Calculated properties

r2SCAN meta-GGA run on InGaZnO4 in the amorphous phase, O atom (bonded to 1 In, 1 Ga and 2 Zn; 3.01 Å from the defect) at an O vacancy holding one H (charge -1; as H on metal; the missing O was bonded to 1 In, 1 Ga and 1 Zn; nearest metals Ga at 1.8 Å, Zn at 2.1 Å, In at 2.6 Å, Zn at 2.7 Å and Zn at 3.3 Å) (remark: not checked against measurements; a learned potential made the glass; it may ionize in a larger cell; metals trap two of the electrons, and in HSE06 such forms are almost never as stable as charge +1; includes a lasting rearrangement of the glass; without the cell's charged background, about 0.2 eV higher per unit of positive charge; with the core hole its sign may differ) finished: initial-state chemical shift of the O 1s binding energy from its mean in the defect-free film = -0.08 eV, ΔEB(O 1s, initial state) with respect to the same site in the defect-free cell = -0.65 eV